DFT results

[CCSD(T) with measured sublimation enthalpies and rev-vdW-DF2's formation energy of the solid] the reaction 3 Rh(Me-amd)(CO)2(g) + 4/3 Si3H8(g) → Rh3Si4(s) + 3/2 CH3CHNCH3(g) + 3/2 CH3NCCH2(g) + 3 HCN(g) + 6 CO(g) + 25/3 H2(g), Me-amd: N,N'-dimethylacetamidinate: reaction enthalpy at 298 K = 1.25 eV
[ωB97M(2) with measured sublimation enthalpies] reaction Mo((CH3)3CN)2Cl2(g) + 1/5 H2O(g) → Mo(s) + 2 CH3C(CH3)NH(g) + 3/5 CH3CCH(g) + 1/5 CO(g) + 2 HCl(g) (remark: the same calculation in ωB97M-V missed its lab check): reaction enthalpy at 298 K = 3.50 eV
[ωB97M(2) with measured sublimation enthalpies and rev-vdW-DF2's formation energy of the solid] reaction Nb(CH3O)5(g) + Si2Cl6(g) + 1/2 H2(g) → NbSi2(s) + 5 HCHO(g) + 6 HCl(g) (remark: the same calculation in ωB97M-V missed its lab check): reaction enthalpy at 298 K = 10.35 eV
[ωB97M-V with measured sublimation enthalpies] reaction 1/2 [RhCl(CO)2]2(g) + 1/4 N2H4(g) → Rh(s) + 2 CO(g) + 1/4 N2(g) + HCl(g) (remark: this method missed its lab check): reaction enthalpy at 298 K = 0.33 eV
[ωB97M(2) with measured sublimation enthalpies and rev-vdW-DF2's formation energy of the solid] reaction Pt(MeCp)(CH3)3(g) + 1/2 Si2H6(g) → PtSi(s) + cyclo[C(CH2)CHCHCHCH](g) + 3/2 C2H4(g) + 7/2 H2(g) (remark: the same calculation in ωB97M-V missed its lab check): reaction enthalpy at 298 K = -0.17 eV
[ωB97M-V with measured sublimation enthalpies and rev-vdW-DF2's formation energy of the solid] net deposition reaction TaI5 (g) + 13⁄12 Si3H8 (g) -> TaSi2 (s) + 5⁄4 SiI4 (g) + 13⁄3 H2 (g) (remark: this method missed its lab check): reaction enthalpy at 298 K = -2.86 eV
[ωB97M-V with measured sublimation enthalpies and rev-vdW-DF2's formation energy of the solid] the reaction WOF4(g) + 5 SiH3Cl(g) → WSi2(s) + 2 SiF2(g) + SiO(g) + 5 H2(g) + 5 HCl(g) (remark: this method missed its lab check): reaction enthalpy at 298 K = 2.64 eV
[ωB97M(2) with measured sublimation enthalpies and rev-vdW-DF2's formation energy of the solid] reaction 3 Mo(N(CH3)2)4(g) + 1/2 Si2Cl6(g) → Mo3Si(s) + 12 CH3NCH2(g) + 9/2 H2(g) + 3 HCl(g) (remark: the same calculation in ωB97M-V missed its lab check): reaction enthalpy at 298 K = 7.83 eV
[ωB97M(2) with measured sublimation enthalpies] reaction Ru(acac)2(CO)2(g) + 19/3 O3(g) → Ru(s) + 6 CO2(g) + 6 CO(g) + 7 H2O(g), acac: acetylacetonate (remark: the same calculation in ωB97M-V missed its lab check): reaction enthalpy at 298 K = -48.08 eV
[ωB97M-V with measured sublimation enthalpies and rev-vdW-DF2's formation energy of the solid] the reaction Ti(CH3)Cl3(g) + 5/2 [AlCl3]2(g) + 15/2 H2(g) → Al3Ti(s) + Al(CH3)Cl2(g) + AlCl(g) + 15 HCl(g) (remark: this method missed its lab check): reaction enthalpy at 298 K = 18.20 eV
[ωB97M-V with measured sublimation enthalpies and rev-vdW-DF2's formation energy of the solid] reaction 2 RuCl4(g) + 7 SiH4(g) → Ru2Si3(s) + 4 SiCl2(g) + 14 H2(g) (remark: this method missed its lab check): reaction enthalpy at 298 K = -10.05 eV
[ωB97M-V with measured sublimation enthalpies and rev-vdW-DF2's formation energy of the solid] reaction Co(tmeda)Cl2(g) + 6 SiH3Cl(g) → CoSi2(s) + tmeda(g) + 4 SiCl2(g) + 9 H2(g), tmeda: tetramethylethylenediamine (remark: this method missed its lab check): reaction enthalpy at 298 K = 3.61 eV
[CCSD(T) with measured sublimation enthalpies] reaction IrF6(g) + 6 AlCl3(g) + 3 H2(g) → Ir(s) + 6 AlCl2F(g) + 6 HCl(g): reaction enthalpy at 298 K = -9.48 eV
[ωB97M(2) with measured sublimation enthalpies and rev-vdW-DF2's formation energy of the solid] the reaction MoO2Cl2(g) + 5/2 Si2H6(g) → MoSi2(s) + SiCl2(g) + 2 SiO(g) + 15/2 H2(g) (remark: the same calculation in ωB97M-V missed its lab check): reaction enthalpy at 298 K = -0.08 eV
[ωB97M-V with measured sublimation enthalpies] deposition reaction Ta(CH3O)5 + 5 AlI3 → Ta + 5 Al(CH3O)I2 + 5/2 I2 (solid Ta, all other species gaseous) (remark: this method missed its lab check): reaction enthalpy at 298 K = 4.26 eV
[ωB97M(2) with measured sublimation enthalpies and rev-vdW-DF2's formation energy of the solid] reaction Ti(N(CH3)2)4(g) + 1/2 [AlCl3]2(g) + 3/2 H2(g) → TiAl(s) + 2 HN(CH3)2(g) + 2 CH3NCH2(g) + 3 HCl(g) (remark: the same calculation in ωB97M-V missed its lab check): reaction enthalpy at 298 K = 6.58 eV
[CCSD(T) with measured sublimation enthalpies] the reaction Ni(Me-amd)2(g) + 2 AlH(CH3)2(g) → Ni(s) + 2 Al(Me-amd)(CH3)2(g) + H2(g), Me-amd: N,N'-dimethylacetamidinate: reaction enthalpy at 298 K = -4.60 eV
[ωB97M(2) with measured sublimation enthalpies and rev-vdW-DF2's formation energy of the solid] reaction 3 Ni(CH2CHCH2)2(g) + SiH4(g) → Ni3Si(s) + 5 CH3CHCH2(g) + CH2CCH2(g) (remark: the same calculation in ωB97M-V missed its lab check): reaction enthalpy at 298 K = -1.68 eV
[ωB97M(2) with measured sublimation enthalpies and rev-vdW-DF2's formation energy of the solid] the reaction Ni(tmeda)Cl2(g) + 5 SiH2I2(g) → NiSi2(s) + tmeda(g) + 1/2 SiCl4(g) + 5/2 SiI4(g) + 5 H2(g), tmeda: tetramethylethylenediamine (remark: the same calculation in ωB97M-V missed its lab check): reaction enthalpy at 298 K = -1.49 eV
[ωB97M(2) with measured sublimation enthalpies and rev-vdW-DF2's formation energy of the solid] reaction Ru(acac)3(g) + 1/2 Si2H6(g) → RuSi(s) + 3 CH3CHO(g) + 3 C2H4(g) + 3 CO(g), acac: acetylacetonate (remark: the same calculation in ωB97M-V missed its lab check): reaction enthalpy at 298 K = 2.76 eV
[ωB97M(2) with measured sublimation enthalpies and rev-vdW-DF2's formation energy of the solid] reaction TiF4(g) + 4 SiH3N(CH3)2(g) → TiSi2(s) + 4 CH3NCH2(g) + 2 SiF2(g) + 8 H2(g) (remark: the same calculation in ωB97M-V missed its lab check): reaction enthalpy at 298 K = 6.51 eV
[ωB97M-V with measured sublimation enthalpies and rev-vdW-DF2's formation energy of the solid] the reaction 13 Al(CH3CH(CH2)CH3)3(g) + 3 TiCl4(g) → Ti3Al(s) + 12 Al(CH3CH(CH2)CH3)2Cl(g) + 15/2 CH3CH(CH3)CH3(g) + 15/2 CH3C(CH2)CH3(g) (remark: this method missed its lab check): reaction enthalpy at 298 K = -4.10 eV
[ωB97M(2) with measured sublimation enthalpies and rev-vdW-DF2's formation energy of the solid] the reaction TaCp(CO)4(g) + 3/2 [Al(N(CH3)2)3]2(g) → Al3Ta(s) + CpH(g) + 9 CH3NCH2(g) + 4 CO(g) + 4 H2(g) (remark: the same calculation in ωB97M-V missed its lab check): reaction enthalpy at 298 K = 17.47 eV
[ωB97M(2) with measured sublimation enthalpies and rev-vdW-DF2's formation energy of the solid] reaction Co(EtCp)2(g) + SiHCl3(g) → CoSi(s) + 2 cyclo[C(CHCH3)CHCHCHCH](g) + 3 HCl(g) (remark: the same calculation in ωB97M-V missed its lab check): reaction enthalpy at 298 K = 4.35 eV